{"compound": "Fe(NH3)2PO4", "space_group": "Pnma, No. 62", "method": "r2SCAN+U", "maximum integrated spin magnetization within an atomic sphere [μ_B]": 4.02, "energy change from the most favourable altermagnetic order to the most favourable competing order [meV per magnetic atom]": -9.5}
{"compound": "Co2SnAs", "space_group": "P2_1/c, No. 14", "method": "r²SCAN", "maximum integrated spin magnetization within an atomic sphere [μ_B]": 0.58}
{"compound": "GdPtSi", "space_group": "I41md", "method": "r²SCAN", "maximum integrated spin magnetization within an atomic sphere [μ_B]": 7.09, "energy change from the most favourable altermagnetic order to the most favourable competing order [meV per magnetic atom]": -6.2}
{"compound": "CrMoSiO6", "space_group": "P4_2nm, No. 102", "method": "r2SCAN+U", "maximum integrated spin magnetization within an atomic sphere [μ_B]": 2.37, "average spin splitting in the highest 1 eV of occupied states [eV]": 0.046, "splitting between spin-up and spin-down bands averaged over the bottom 1 eV of empty states [eV]": 0.044, "energy change from the most favourable altermagnetic order to the most favourable competing order [meV per magnetic atom]": 9.5}